Cd5SeS4 (R3m), at 300 K / r2SCAN+rVV10 / 3rd-order/2nd-order force ratio in percent for thermal displacements with classical statistics: 24 / percentage contribution of four-phonon processes to the scattering of heat-carrying phonons: 36 / percent of lattice heat conduction due to interband phonon tunneling: 2
LaAuOSe (Cmme), at 300 K / r2SCAN / 3rd-order/2nd-order force ratio in percent for thermal displacements with classical statistics: 19 / percentage contribution of four-phonon processes to the scattering of heat-carrying phonons: 19 / percent of lattice heat conduction due to interband phonon tunneling: 4
orthorhombic YMoN3 (Pmc2_1), at 300 K / r2SCAN / 3rd-order/2nd-order force ratio in percent for thermal displacements with classical statistics: 13 / percentage contribution of four-phonon processes to the scattering of heat-carrying phonons: 7 / percent of lattice heat conduction due to interband phonon tunneling: 4
monoclinic La5O2NS4 (C2/m), at 600 K / r2SCAN / 3rd-order/2nd-order force ratio in percent for thermal displacements with classical statistics: 20 / percentage contribution of four-phonon processes to the scattering of heat-carrying phonons: 12 / percent of lattice heat conduction due to interband phonon tunneling: 22
rhombohedral Ge2O3 (R-3), at 300 K / r2SCAN+rVV10 / 3rd-order/2nd-order force ratio in percent for thermal displacements with classical statistics: 13 / percentage contribution of four-phonon processes to the scattering of heat-carrying phonons: 3 / percent of lattice heat conduction due to interband phonon tunneling: 1
tetragonal MnCr2F8 (I-42m), at 600 K / r2SCAN+U / 3rd-order/2nd-order force ratio in percent for thermal displacements with classical statistics: 24 / percentage contribution of four-phonon processes to the scattering of heat-carrying phonons: 24 / percent of lattice heat conduction due to interband phonon tunneling: 28
Tb2S3 (Pnma), at 300 K / r2SCAN / 3rd-order/2nd-order force ratio in percent for thermal displacements with classical statistics: 15 / percentage contribution of four-phonon processes to the scattering of heat-carrying phonons: 5 / percent of lattice heat conduction due to interband phonon tunneling: 6
rhombohedral zinc oxide (R3m), at 300 K / r2SCAN / 3rd-order/2nd-order force ratio in percent for thermal displacements with classical statistics: 22 / percentage contribution of four-phonon processes to the scattering of heat-carrying phonons: 16 / percent of lattice heat conduction due to interband phonon tunneling: 1
cubic CuGaCr4Se8 (F-43m), at 600 K / r2SCAN / 3rd-order/2nd-order force ratio in percent for thermal displacements with classical statistics: 24 / percentage contribution of four-phonon processes to the scattering of heat-carrying phonons: 11 / percent of lattice heat conduction due to interband phonon tunneling: 6
orthorhombic Cu3TaTe2S2 (Cmm2), at 300 K / r2SCAN / 3rd-order/2nd-order force ratio in percent for thermal displacements with classical statistics: 19 / percentage contribution of four-phonon processes to the scattering of heat-carrying phonons: 10 / percent of lattice heat conduction due to interband phonon tunneling: 1
trigonal YRhTeO6 (P-31c), at 600 K / r2SCAN / 3rd-order/2nd-order force ratio in percent for thermal displacements with classical statistics: 18 / percentage contribution of four-phonon processes to the scattering of heat-carrying phonons: 6 / percent of lattice heat conduction due to interband phonon tunneling: 6
tetragonal Ba2Ca2SbAsO (I4mm), at 300 K / r2SCAN+rVV10 / 3rd-order/2nd-order force ratio in percent for thermal displacements with classical statistics: 16 / percentage contribution of four-phonon processes to the scattering of heat-carrying phonons: 9 / percent of lattice heat conduction due to interband phonon tunneling: 3